First-principles data

a-InGaZnO4, Zn atom (bonded to 4 O; 3.66 Å from the defect) at an O vacancy holding one H (charge +1; as H on metal; the missing O was bonded to 2 Ga and 2 Zn; nearest metals Zn at 1.7 Å, Ga at 1.7 Å, Ga at 2.3 Å, Zn at 2.6 Å and Zn at 3.6 Å) by LAK on r2SCAN geometries (remark: such values missed their lab check; a learned potential made the glass) -> quadrupole coupling C_Q of ⁶⁷Zn 20.9 MHz